First-principles data

Mg4ZnSe5 (R3m)
functional: r2SCAN+rVV10
shear modulus: 19 GPa
tensile modulus: 50 GPa

MgZnBe3Se3S2 (Cmc21)
functional: r2SCAN+rVV10
ρ: 3.74 g/cm^3
cohesion energy: 4.01 eV per atom

CaHgMo2O8 (I-4), H_i
functional: a hydrogen-like model (on r2SCAN+rVV10's band mass)
remark: a hydrogen-like estimate
depth of the hydrogen interstitial donor level below the conduction band edge, from HSE06: 0.05 eV
HSE06-calculated depth ΔE of the deepest defect level from the closer of E_c and E_v: 0.05 eV

Mg2WO6 (C2/c)
functional: r2SCAN+U
compression modulus: 113 GPa